Simulation summary

Ga7AlAs8 (space group F-43m), Cu on Ga's site by the study of a defect (r2SCAN, against HSE06's band edges) -> defect's formation energy in mid-gap, under the growth that favours it 0.78 eV, defect's formation energy in mid-gap on its cheapest site, under the growth that favours it 0.78 eV
ZnH2C4O4 (space group C2/c), Cu(Zn) center by the study of a defect (r2SCAN, against HSE06's band edges) -> defect's formation energy in mid-gap, under the growth that favours it 0.70 eV
In6MoO12 (space group R-3), S(i) center by the study of a defect (r2SCAN, against HSE06's band edges, with one trapped carrier's self-interaction removed) -> defect's formation energy in mid-gap, under the growth that favours it 0.29 eV, interstitial's formation energy in mid-gap, from its element 0.15 eV
ordered Mg0.25Cd0.75Te (space group P-43m), Cu(Cd) center by the study of a defect (r2SCAN+rVV10, against HSE06's band edges, with one trapped carrier's self-interaction removed) -> defect's formation energy in mid-gap, under the growth that favours it 0.36 eV
ordered In0.75Ga0.25Sb (space group P-43m), Fe(i) center by the study of a defect (r2SCAN+rVV10, against HSE06's band edges) -> defect's formation energy in mid-gap, under the growth that favours it 2.17 eV, interstitial's formation energy in mid-gap, from its element 2.13 eV
NbSe2Cl2 (space group P-1), Ge(Se) center by the study of a defect (r2SCAN+rVV10, against HSE06's band edges) -> defect's formation energy in mid-gap, under the growth that favours it 1.96 eV
Al4SnO7 (space group Pmn21), Cl(i) center by the study of a defect (r2SCAN, against HSE06's band edges) -> defect's formation energy in mid-gap, under the growth that favours it 2.68 eV, interstitial's formation energy in mid-gap, from its element 0.97 eV
Bi3(Se2O5)(SeO3)3F (space group P21), V(O) center by the study of a defect (r2SCAN, against HSE06's band edges) -> defect's formation energy in mid-gap, under the growth that favours it 1.27 eV